Computed values

compound & functional & remark & result \\
\hline
one Au atom on a perfect, vacancy-free 1T-TiS₂ ML sheet (freestanding) & RPBE on r²SCAN+rVV10 geometries & not checked against measurements & ΔE‡ for passage through the sheet, relative to the landing site 2.11 eV \\
one Fe atom on free-standing monolayer h-BN with a six-atom hole (one ring) whose 6 rim atoms each carry one H & rev-vdW-DF2 on r²SCAN+rVV10 geometries & not checked against measurements; a lower path may be missing; assumes that the spin changes freely & ΔE‡ for passage through the sheet, relative to the landing site 0.42 eV \\
single Rh atom on freestanding pristine monolayer GaS & RPBE on r²SCAN+rVV10 geometries & not checked against measurements; may not be converged; a trap on the path costs more to leave & ΔE‡ for passage through the sheet, relative to the landing site 0.28 eV \\
one Sc atom on free-standing monolayer 1H-TaS2 with two S vacancies, one in each face and as close as they can be & RPBE on rev-vdW-DF2 geometries & not checked against measurements & ΔE‡ for passage through the sheet, relative to the landing site 2.69 eV \\
single Mo atom on free-standing ML 1H-WSe₂ with an in-plane Se divacancy, both vacancies in the top face at adjacent sites & HSE06+rVV10 on r²SCAN+rVV10 geometries & not checked against measurements; the top is a crossing of two electronic states; from below, a trap on the path costs more to leave; assumes that the spin changes freely & top-to-bottom penetration barrier (E_b) from the as-landed adsorbed state 3.57 eV; through-layer migration barrier for an atom landing on the lower face, relative to its landing site 0.43 eV \\
one Cu atom on free-standing pristine monolayer h-BN, at 6% biaxial tension & r²SCAN+rVV10 & not checked against measurements & ΔE‡ for passage through the sheet, relative to the landing site 3.78 eV \\
one Sc atom on suspended graphene with a H-saturated double vacancy, each of its 4 edge atoms bearing one H & HSE06+rVV10 on r²SCAN+rVV10 geometries & not checked against measurements; leaving the opening costs more & ΔE‡ for passage through the sheet, relative to the landing site 0.82 eV; penetration barrier through the sheet from the most stable site 1.07 eV \\
one Ru atom adsorbed on 6% biaxially tensile-strained free-standing pristine monolayer 1H-MoS₂ & RPBE on r²SCAN+rVV10 geometries & not checked against measurements; may not be converged; a trap on the path costs more to leave; assumes that the spin changes freely & ΔE‡ for passage through the sheet, relative to the landing site 0.67 eV \\
one Zr atom on free-standing monolayer 1H-NbS2 with one S vacancy in the upper face & rev-vdW-DF2 & not checked against measurements & top-to-bottom penetration barrier (E_b) from the as-landed adsorbed state 1.83 eV; through-layer migration barrier for an atom landing on the lower face, relative to its landing site 2.13 eV \\
one Mg atom on free-standing monolayer 1T-HfS2 with two S vacancies, one in each face and as close as they can be & rev-vdW-DF2 on r²SCAN+rVV10 geometries & not checked against measurements & ΔE‡ for passage through the sheet, relative to the landing site 1.73 eV \\
one Au atom on free-standing graphene with a divacancy whose 4 rim atoms are replaced by O & HSE06+rVV10 on r²SCAN+rVV10 geometries & not checked against measurements & ΔE‡ for passage through the sheet, relative to the landing site 2.60 eV \\
one W atom on free-standing monolayer 1T-PtSe2 with one Se vacancy in the upper face & RPBE on r²SCAN+rVV10 geometries & not checked against measurements; may not be converged; a trap on the path costs more to leave; from below, a trap on the path costs more to leave; assumes that the spin changes freely & top-to-bottom penetration barrier (E_b) from the as-landed adsorbed state 2.15 eV; through-layer migration barrier for an atom landing on the lower face, relative to its landing site 0.00 eV \\
single Zr atom on freestanding 1T-HfS₂ monolayer with two S vacancies at nearest sites on opposite faces & rev-vdW-DF2 on r²SCAN+rVV10 geometries & not checked against measurements; a trap on the path costs more to leave & ΔE‡ for passage through the sheet, relative to the landing site 1.58 eV \\
one Pt atom on free-standing monolayer 1T-PtSe2 with one Pt vacancy & RPBE on r²SCAN+rVV10 geometries & not checked against measurements; a trap on the path costs more to leave; from below, a trap on the path costs more to leave & top-to-bottom penetration barrier (E_b) from the as-landed adsorbed state 0.08 eV; through-layer migration barrier for an atom landing on the lower face, relative to its landing site 2.00 eV \\
single Cu atom on freestanding 1T-HfSe₂ monolayer with two Se vacancies at nearest sites on opposite faces & RPBE on r²SCAN+rVV10 geometries & not checked against measurements; the empty opening is metastable; leaving the opening costs more & ΔE‡ for passage through the sheet, relative to the landing site 0.66 eV \\
one V atom on free-standing graphene with a 555-777 divacancy & r²SCAN+rVV10 & not checked against measurements; assumes that the spin changes freely & ΔE‡ for passage through the sheet, relative to the landing site 2.86 eV \\
one Nb atom on free-standing monolayer 1H-WS2 with a vacancy of one W and three of its S neighbours (cut from the upper face) & HSE06+rVV10 on r²SCAN+rVV10 geometries & not checked against measurements; leaving the opening costs more & top-to-bottom penetration barrier (E_b) from the as-landed adsorbed state 0.08 eV; through-layer migration barrier for an atom landing on the lower face, relative to its landing site 0.80 eV \\
one Ti atom on free-standing monolayer 1T-ZrS2 with two S vacancies, one in each face and as close as they can be & HSE06+rVV10 on r²SCAN+rVV10 geometries & not checked against measurements; the empty opening is metastable & ΔE‡ for passage through the sheet, relative to the landing site 1.50 eV; penetration barrier through the sheet from the most stable site 1.54 eV \\
Cu single atom on defective free-standing 1H-MoSe₂ monolayer with a four-atom vacancy (1 Mo + 3 neighbouring Se) cut from the upper side & rev-vdW-DF2 on r²SCAN+rVV10 geometries & not checked against measurements; leaving the opening costs more & top-to-bottom penetration barrier (E_b) from the as-landed adsorbed state 0.07 eV; through-layer migration barrier for an atom landing on the lower face, relative to its landing site 0.00 eV \\
one Ag atom on a free-standing trigonal-prismatic (1H) TaS₂ monolayer missing one S atom from its upper face & RPBE on rev-vdW-DF2 geometries & not checked against measurements; from below, a trap on the path costs more to leave & top-to-bottom penetration barrier (E_b) from the as-landed adsorbed state 3.68 eV; through-layer migration barrier for an atom landing on the lower face, relative to its landing site 2.83 eV \\
W adatom on a free-standing 1H-WS₂ monolayer with two neighbouring V_S2 column vacancies, top and bottom S missing in each & rev-vdW-DF2 on r²SCAN+rVV10 geometries & not checked against measurements; leaving the opening costs more & ΔE‡ for passage through the sheet, relative to the landing site 2.21 eV \\
lone bismuth atom on a free-standing one-layer 1H-MoTe₂ membrane with one vacant Te column (two Te atoms missing) & RPBE on r²SCAN+rVV10 geometries & not checked against measurements; leaving the opening costs more & ΔE‡ for passage through the sheet, relative to the landing site 0.85 eV \\
one Ir atom on free-standing monolayer h-BN with a four-atom hole (one B and its three neighbours) & r²SCAN+rVV10 & not checked against measurements; leaving the opening costs more & ΔE‡ for passage through the sheet, relative to the landing site 0.01 eV \\
one Cr atom on free-standing graphene with a divacancy whose 4 rim atoms are replaced by O & r²SCAN+rVV10 & not checked against measurements; may not be converged; assumes that the spin changes freely; leaving the opening costs more & ΔE‡ for passage through the sheet, relative to the landing site 0.21 eV; penetration barrier through the sheet from the most stable site 1.08 eV \\
one Sn atom on free-standing graphene with a single C vacancy & r²SCAN+rVV10 & not checked against measurements & ΔE‡ for passage through the sheet, relative to the landing site 4.48 eV \\
Bi adatom on free-standing single-layer hexagonal BN with a four-atom vacancy (one N plus its three nearest neighbours) and 6 O-substituted rim atoms & rev-vdW-DF2 on r²SCAN+rVV10 geometries & not checked against measurements; assumes that the spin changes freely & ΔE‡ for passage through the sheet, relative to the landing site 2.03 eV \\
one Y atom on a free-standing trigonal-prismatic (1H) NbS₂ monolayer missing one S atom from its upper face & r²SCAN+rVV10 on rev-vdW-DF2 geometries & not checked against measurements; noisy, as this method makes the sheet falsely magnetic & top-to-bottom penetration barrier (E_b) from the as-landed adsorbed state 2.89 eV; through-layer migration barrier for an atom landing on the lower face, relative to its landing site 3.21 eV \\
one Sn atom on free-standing pristine monolayer h-BN & r²SCAN+rVV10 & not checked against measurements; assumes that the spin changes freely & ΔE‡ for passage through the sheet, relative to the landing site 8.81 eV \\
one Hf atom on free-standing pristine graphene & RPBE on r²SCAN+rVV10 geometries & not checked against measurements & ΔE‡ for passage through the sheet, relative to the landing site 5.88 eV \\
one F atom on free-standing monolayer h-BN with a four-atom hole (one N and its three neighbours) whose 6 rim atoms are replaced by O & RPBE-D3(0) on r²SCAN+rVV10 geometries & r2SCAN+rVV10 missed the one such barrier measured; partly strain, at r2SCAN+rVV10's lattice constant & activation barrier for migration from the landing site through the 2D layer 1.90 eV; energy of the membrane-crossing transition state relative to the separated atom and sheet 0.00 eV; energy relative to ½ F2 (at the transition state for passing through) 0.97 eV; energy relative to an adatom on the pristine sheet (at the transition state for passing through) 1.79 eV \\
one Pd atom on unsupported 1T-PtSe₂ monolayer with one missing Pt atom & RPBE on r²SCAN+rVV10 geometries & not checked against measurements; may not be converged; a trap on the path costs more to leave; the highest hop lies on one face, not in the crossing & top-to-bottom penetration barrier (E_b) from the as-landed adsorbed state 0.20 eV; through-layer migration barrier for an atom landing on the lower face, relative to its landing site 1.57 eV \\
lone tungsten atom on a free-standing one-layer 1T-HfS₂ membrane with one missing S atom in the top face & r²SCAN+rVV10 & not checked against measurements; assumes that the spin changes freely & top-to-bottom penetration barrier (E_b) from the as-landed adsorbed state 2.10 eV; through-layer migration barrier for an atom landing on the lower face, relative to its landing site 2.30 eV \\